Relaxed structures from a DFT study of a free-standing 5.1 nm thick (0001) film of Ti (P63/mmc); 22 atomic layers

They can include metastable forms, forms that only their symmetry keeps from distorting, and reference structures, such as a clean host or a free molecule. Many lattices were held, and may come from another functional.

A film (22 Ti atoms), relaxed in PBEsol:
22
Lattice="2.9357 0 0 1.4679 2.5424 0 0 0 63.7" pbc="T T F"
Ti 2.936 1.695 7.97
Ti 1.468 0.847 10.087
Ti 2.936 1.695 12.428
Ti 1.468 0.847 14.693
Ti 2.936 1.695 16.977
Ti 1.468 0.847 19.266
Ti 2.936 1.695 21.547
Ti 1.468 0.847 23.836
Ti 2.936 1.695 26.124
Ti 1.468 0.847 28.413
Ti 2.936 1.695 30.705
Ti 1.468 0.847 32.995
Ti 2.936 1.695 35.287
Ti 1.468 0.847 37.576
Ti 2.936 1.695 39.864
Ti 1.468 0.847 42.153
Ti 2.936 1.695 44.434
Ti 1.468 0.847 46.723
Ti 2.936 1.695 49.007
Ti 1.468 0.847 51.272
Ti 2.936 1.695 53.613
Ti 1.468 0.847 55.73

A film (22 Ti atoms), relaxed in r2SCAN:
22
Lattice="2.9357 0 0 1.4679 2.5424 0 0 0 63.7" pbc="T T F"
Ti 2.936 1.695 7.609
Ti 1.468 0.847 9.807
Ti 2.936 1.695 12.21
Ti 1.468 0.847 14.495
Ti 2.936 1.695 16.814
Ti 1.468 0.847 19.127
Ti 2.936 1.695 21.438
Ti 1.468 0.847 23.755
Ti 2.936 1.695 26.067
Ti 1.468 0.847 28.382
Ti 2.936 1.695 30.693
Ti 1.468 0.847 33.007
Ti 2.936 1.695 35.318
Ti 1.468 0.847 37.633
Ti 2.936 1.695 39.945
Ti 1.468 0.847 42.262
Ti 2.936 1.695 44.573
Ti 1.468 0.847 46.886
Ti 2.936 1.695 49.205
Ti 1.468 0.847 51.49
Ti 2.936 1.695 53.893
Ti 1.468 0.847 56.091
